Simulation summary

substrate-free ZrO2 film 6 cation layers thick, cut parallel to the (101) plane of the tetragonal P42/nmc crystal, indexed on a 3.6 × 3.6 × 5.2 Å cell, with 2 H2O taken up on each face, doped with 2 Gd for Zr and 1 O vacancy per 45 Å² cell, dopants in the outermost cation layer; PBEsol on r²SCAN+rVV10 geometries (remark: not checked against measurements); dopant formation energy with bixbyite Gd2O3 as source and monoclinic ZrO2 as sink: -0.712 eV per Gd